| compound | symmetry | functional | remark | result |
|---|---|---|---|---|
| SrAuZn2Sn | Imm2 | DFT (PBEsol) | - | formation energy per atom -0.44 eV atom⁻¹ |
| francium manganese chloride FrMnCl3 | P63/mmc, hexagonal | DFT (PBEsol) | not the ground state | G_VRH 7.39 GPa; VRH Young's modulus 19.23 GPa; C11 27.23 GPa; C12 10.16 GPa; C13 6.02 GPa; C33 48.09 GPa |
| HgCd3MgSeTe4 | Cm, monoclinic | r²SCAN+D3(BJ) | doubtful: it includes the strain energy of another functional's geometry | formation energy per atom -0.57 eV atom⁻¹ |
| iridium bismuth phosphide IrBiP | P21/c, monoclinic | DFT (PBEsol) | - | Debye temperature derived from elastic moduli 319.9 K |